Computed values

1. rhombohedral Ca4HIN2 (space group R-3m): r2SCAN (remark: without LO-TO splitting) highest phonon wavenumber at q = 0 (without LO–TO splitting) 800 1/cm
2. rhombohedral AsGa2In2Sb3 (space group R3m): HSE06 D(E) averaged from about 0.2 eV below to about 0.2 eV above EF 0.037 states/eV per atom